We ran HSE06 on r²SCAN+rVV10 geometries on a free-standing (001) film of 3 cation layers cut from polar orthorhombic (Pca21) HfO2 (polar axis c, with 1 × (F⁻ added on the positive face and O replaced by F on the negative face) per 26 Å² cell) (remark: not checked against measurements; the k-mesh can miss a band edge) and found that its bulk-referenced electron affinity (positive polarization face) is 1.46 eV and its Eea relative to the bulk conduction-band edge (negatively polarised face) is 2.87 eV.
When an unsupported 8-cation-layer (101) slab cleaved from ferroelectric o-Hf0.5Zr0.5O2 (Pca21) (polar axis c, Hf and Zr in alternate planes, with 4 H2O taken up on each face per 37 Å² cell) is calculated with r²SCAN+rVV10 (remark: not checked against measurements; it may have no barrier to the lower form; some molecules are loosely bound and turn easily; sensitive to the arrangement of H; only metastable; the k-mesh can miss a band edge), the bulk-referenced electron affinity (positive polarization face) is -0.09 eV and the Eea relative to the bulk conduction-band edge (negatively polarised face) is 2.15 eV.
We ran one-shot HSE06 on r²SCAN+rVV10 orbitals and geometries on a free-standing (011) slab of monoclinic (P21/c) ZrO2 with 8 cation layers (at +1.5% biaxial strain, bare) (remark: not checked against measurements; the k-mesh can miss a band edge) and found that its electron affinity (EA) based on the bulk conduction band edge, averaged over the top and bottom surfaces is 1.60 eV.